Calculated properties

InS (101) [Pnnm]/Ba3Nb2O8 (0001) [R-3m] heterostructure
functional: r2SCAN+rVV10 with HSE06 band edges
valence band offset ΔE_v (positive if lower in Ba3Nb2O8): 3.08 eV
conduction band offset ΔE_c (positive if lower in Ba3Nb2O8): -1.22 eV

RhSi (100) [P2_13] on top of MgTi2O5 (001) [Cmcm]
functional: r2SCAN+rVV10
shortest interatomic distance across the interface: 1.74 Å
interface dipole: 2.25 eV

Pd (111) [Fm-3m] on top of GaSe (0001) [P-6m2], coincidence cell 2
functional: r2SCAN+rVV10
shortest interatomic distance across the interface: 2.40 Å
interface dipole: 0.664 eV

GeO2 (110) [P4_2/mnm]/YCuO2 (11-20) [P6_3/mmc] heterostructure
functional: r2SCAN+rVV10 with HSE06 band edges
valence band offset ΔE_v (positive if lower in YCuO2): -3.62 eV
conduction band offset ΔE_c (positive if lower in YCuO2): -3.80 eV

CdBe2Te3 [Cc]
functional: r2SCAN
volume per atom: 26.3 Å³/atom

Pm-3m TmMg(110) on Pm-3m FeRh(110)
functional: r2SCAN+rVV10
separation work: 3.51 J m-2
shortest interatomic distance across the interface: 2.55 Å
work function of TmMg minus that of FeRh: -0.964 eV

TlErS2 (0001) [R-3m] on top of GaAs (111)B [F-43m]
functional: r2SCAN+rVV10
separation work: 0.331 J m-2
shortest interatomic distance across the interface: 2.49 Å
interface dipole: -2.17 eV

GaAs/Al0.875Ga0.125As0.8125Sb0.1875 on GaAs(001)
functional: HSE06 + SOC
conduction band offset ΔE_c (positive if lower in GaAs): 0.0547 eV
valence band offset ΔE_v (positive if lower in Al0.875Ga0.125As0.8125Sb0.1875): 0.152 eV
calculated E_g(GaAs): 1.30 eV
calculated E_g(Al0.875Ga0.125As0.8125Sb0.1875): 1.51 eV